Simulation summary

Formula & Symmetry & Case & Theory & Remark & Result \\
\hline
Y2BiO2 & I4/mmm & -2.4% biaxial strain parallel to (100) & HSE06 hybrid DFT & - & lowest optical phonon at the zone centre (negative if imaginary) 66.12 cm⁻¹ \\
MgCdS2 & P3m1 & uniaxial strain ∥ [1-100]: -3%, transverse dimensions constant & r2SCAN meta-GGA & - & lowest optical phonon at the zone centre (negative if imaginary) 58.28 cm⁻¹ \\
Ti4NiAu & P4/mmm & - & r2SCAN meta-GGA & - & lowest optical phonon at the zone centre (negative if imaginary) 84.31 cm⁻¹ \\
TaTiGe & Fmmm & - & DFT (PBEsol) & - & lowest optical phonon at the zone centre (negative if imaginary) 101.0 cm⁻¹; electron-phonon coupling constant λ 0.371; electrons' mean free path at 300 K 4.431 nm \\
PdMgF6 & R-3 & at the lattice parameters of PdZnF6 & PET-OMAD-S (machine-learned potential) & - & lowest optical phonon at the zone centre (negative if imaginary) 128.4 cm⁻¹ \\
Ta5Cr & C2/m & -2% strain applied along the [001] axis & r2SCAN meta-GGA & - & lowest optical phonon at the zone centre (negative if imaginary) 101.6 cm⁻¹ \\
CoSn & P2_1/m & - & DFT (PBEsol) & doubtful: it relaxed to a cell whose proportions differ from the given one's by over 8% & lowest optical phonon at the zone centre (negative if imaginary) 121.7 cm⁻¹ \\
La2Ru2GeSi & P4mm & - & PET-MAD-S 1.6 (machine-learned potential) & - & lowest optical phonon at the zone centre (negative if imaginary) 80.39 cm⁻¹ \\
ZnLaAg2 & R-3m & on the lattice of MgLaAg2 & DFT (PBEsol) & - & lowest optical phonon at the zone centre (negative if imaginary) 22.82 cm⁻¹ \\
AuCu4Sn & F-43m & - & r2SCAN meta-GGA & - & lowest optical phonon at the zone centre (negative if imaginary) 54.12 cm⁻¹ \\
InGa2AlAs4 & Amm2 & -3% uniaxial strain along [100], other dimensions held & DFT (PBEsol) & - & lowest optical phonon at the zone centre (negative if imaginary) 38.38 cm⁻¹ \\
TiSi4C5 & P3m1 & - & r2SCAN+D3(BJ) & - & lowest optical phonon at the zone centre (negative if imaginary) 97.28 cm⁻¹; mean electronic relative permittivity 8.618; long-wavelength refractive index (mean over directions) 2.936 \\
zinc orthogermanate (Zn2GeO4) & Imma & - & DFT (PBEsol) & - & lowest optical phonon at the zone centre (negative if imaginary) 89.34 cm⁻¹ \\
W5Nb4 & C2/m & - & MACE-MPA-0 (machine-learned potential) & - & lowest optical phonon at the zone centre (negative if imaginary) 76.86 cm⁻¹ \\
Hf5Ga2C3 & R-3m & at 8 gigapascals & DFT (PBEsol) & - & lowest optical phonon at the zone centre (negative if imaginary) 52.03 cm⁻¹ \\
BiGaO3 & R3c & - & DFT (PBEsol) & - & lowest optical phonon at the zone centre (negative if imaginary) 86.61 cm⁻¹; mean lattice thermal conductivity at 300 K 4.474 W/(m K); lattice thermal conductivity across the c axis at 300 K 4.283 W/(m K); mean lattice thermal conductivity at 300 K with a single isotope of each element 4.477 W/(m K) \\
Pt2S3Te & P3m1 & +3% biaxial strain in the (0001) plane & HSE06+D3(BJ) & - & lowest optical phonon at the zone centre (negative if imaginary) 53.05 cm⁻¹ \\
Sn2Ge3S2Se3 & R3m & - & PET-MAD-S 1.6 (machine-learned potential) & - & lowest optical phonon at the zone centre (negative if imaginary) 34.12 cm⁻¹ \\
BiScS3 & P2_1/m & - & DFT (PBEsol) & - & lowest optical phonon at the zone centre (negative if imaginary) 43.34 cm⁻¹; mean electronic relative permittivity 9.009; long-wavelength refractive index (mean over directions) 3.002 \\
Ca2ZnO3 & C2/m & - & r2SCAN meta-GGA & - & lowest optical phonon at the zone centre (negative if imaginary) 91.68 cm⁻¹ \\
MgCd2Zn4O7 & Cm & +1% biaxial strain in (001), no Poisson relaxation & r2SCAN meta-GGA & - & lowest optical phonon at the zone centre (negative if imaginary) 49.09 cm⁻¹ \\
WPtCd & P4/nmm & +3% biaxial strain in (001), no Poisson relaxation & r2SCAN meta-GGA & - & lowest optical phonon at the zone centre (negative if imaginary) -28.14 cm⁻¹ \\
wurtzite gallium(III) nitride & P6_3mc & shear strain of +6.75% between the [1-100] and [11-20] directions & PET-MAD-S 1.6 (machine-learned potential) & - & lowest optical phonon at the zone centre (negative if imaginary) 138.2 cm⁻¹ \\
TiIrRhAl & I-4m2 & - & r2SCAN meta-GGA & - & lowest optical phonon at the zone centre (negative if imaginary) 141.6 cm⁻¹ \\